Simulation summary

r²SCAN+rVV10 predicts that a surface O atom (bonded to H and 2 Al, and to Zr of the adsorbate; level with the adsorbate-free surface's top heavy atom) beside the adsorbed product of the step O-H* + O-ZrCl3* → (O)2ZrCl2* + HCl (earlier: ZrCl4 binds at O-H and loses Cl as HCl) on α-Al2O3 (0001) (hydroxylated, bridging OH: 15.3 nm⁻²) (adsorption density 0.73 nm⁻²) (remark: the product may have lower forms) has an interatomic distance of the O-Zr bond (substrate to adsorbate) of 2.23 Å.

r²SCAN+rVV10 predicts that a surface O atom (bonded to Zr, and to Ta of the adsorbate; 0.3 Å above the adsorbate-free surface's top heavy atom) beside the adsorbed product of the step O-H* + TaCl5 → O-TaCl4* + HCl on hydroxylated monoclinic ZrO2(-111), with 4.5 bridging OH per nm² (coverage 0.75 per nm²) (remark: the product may have lower forms) has a bond distance R(O–Zr) of 2.22 Å and an interatomic distance of the O-Ta bond (substrate to adsorbate) of 1.80 Å.